Simulation summary

Crystal  Space group  Case  Functional  Median mean free path of heat carriers [nm]  Median phonon group velocity (heat-carrying modes) [km s⁻¹]  Median lifetime of heat-carrying phonons [ps]
Co2VScSb2  Pmn2_1  for T = 300 K  DFT (r2SCAN)  66  3.0  19
PtRb2S2  Immm  for T = 600 K  r²SCAN+rVV10  10  2.2  4.8
BaNi2S4  P21/m  at 600 K  DFT (r2SCAN)  19  2.2  7.7
juangodoyite Na2CuC2O6  -  for T = 300 K  DFT (r2SCAN)  13  2.6  3.9
GeSeS  Pmm2  for T = 600 K  r²SCAN+rVV10  17  3.6  4.8
YKP4O12  C2/c  for T = 600 K  DFT (r2SCAN)  1.7  2.4  0.79
InGa3As4  P-43m  at 300 K  r²SCAN+rVV10  250  2.5  95
CrFeF6  R-3  for T = 600 K  r²SCAN+U  10  3.4  2.6
AlSb  F-43m  for T = 300 K  r²SCAN+rVV10  320  2.5  110
Cu3TeS3Cl  R3m  for T = 300 K  DFT (r2SCAN)  40  2.0  15
In2TeSe4  I4/m  for T = 300 K  r²SCAN+rVV10  51  1.6  30
Zn2GeSiP4  I-4  for T = 600 K  DFT (r2SCAN)  270  3.4  65
rhombohedral ScCuO2  -  for T = 300 K  DFT (r2SCAN)  86  3.9  25
Ba3BAsS7  Pnma  for T = 300 K  r²SCAN+rVV10  9.1  1.8  4.6
SrCaFeP2O8  P-1  for T = 600 K  r²SCAN+U  7.7  2.8  2.6
L12 Ni3Mn  Pm-3m  for T = 300 K  DFT (r2SCAN)  21  2.7  7.5
ZrF4  P2_1/c  for T = 600 K  DFT (r2SCAN)  7.9  3.4  2.2
AsSe2  C2  for T = 300 K  r²SCAN+rVV10  10  1.4  6.8
olivine-type SnCa2S4  -  for T = 300 K  r²SCAN+rVV10  64  2.2  23
PdCaP2O7  Imma  for T = 600 K  DFT (r2SCAN)  5.9  2.5  2.5
BaLiAs  P-6m2  for T = 600 K  r²SCAN+rVV10  9.4  2.1  4.4
AgSiF6  P-1  at 600 K  DFT (r2SCAN)  4.5  2.6  1.8
TaVO4  I41md  at 600 K  r²SCAN+U  20  3.2  5.6
ScAsS3  Pnma  for T = 600 K  r²SCAN+rVV10  7.0  2.2  3.1